DFT results

Within r²SCAN, a (110) slab of MnIrAl2 (space group P4/mmm, #123) (slab: large) is found to have a r2SCAN-calculated fluorine adsorption energy ΔE_F of -1.443 eV.

Within r²SCAN, W2Al3Ge (space group P1, #1) is found to have a mass density of 9.61 g/cm3, an energy above the convex hull of competing phases of 48 meV/atom, a cohesive energy of 5.19 eV/atom and a density of states at the Fermi level of 0.23 per eV per atom.

CrFe3 (space group Pm-3m, #221) was studied in r²SCAN, where its V/N equals 11.9 Å³/atom.

Within r2SCANh, Zn8In8Al7BO32 (space group Fmm2) is found to have a V/N of 11.2 Å³/atom.

CaSnN2 (space group Pna21, #33) was studied in HSE, where its magnetization M equals 0.00 μB per atom.

La2Mg5Zn12 (space group R-3m, #166) was studied in r2SCAN+rVV10, where its mass density equals 5.78 g/cm3, its energy above the convex hull of competing phases equals 35 meV/atom, its cohesive energy equals 2.21 eV/atom and its density of states at the Fermi level equals 0.28 per eV per atom.

Within HSE06, as a correction to r2SCAN+rVV10, a (100) slab of CaNb2O6 (space group Pm-3, #200) (remark: about 0.8 eV more on a face of like energy; a learned potential puts a cut that couldn't be used 0.11 J/m² lower; the crystal distorts in a learned potential) is found to have an ionization potential from the HSE06 hybrid functional of 7.65 eV and a HSE06 electron affinity of 4.39 eV.

Within r2SCAN+rVV10, ordered MgTe0.8Se0.2 (space group I-4, #82) is found to have a V/N of 31.8 Å³/atom.